Computed values

amorphous In-Ga-O with In:Ga = 1:1, O atom (bonded to 2 In and 2 Ga; 2.76 Å from the defect) at an O vacancy (charge +2; the missing O was bonded to 2 In and 1 Ga; nearest metals In at 2.2 Å, In at 2.4 Å, Ga at 2.8 Å, Ga at 3.1 Å and Ga at 3.4 Å)
functional: LAK on r²SCAN geometries
remark: such values missed their lab check; a learned potential made the glass; includes a lasting rearrangement of the glass
¹⁷O quadrupolar coupling constant C_Q: -2.67 MHz

amorphous multicomponent oxide with In, Ga and Zn cations in a mole ratio of 1:4:1, O atom (bonded to 1 In and 3 Ga at 1.92 to 2.52 Å), defect-free, melt-quenched sample 1
functional: r²SCAN with semicore states
remark: such values missed their lab check; a learned potential made the glass
¹⁷O quadrupolar coupling constant C_Q: 2.25 MHz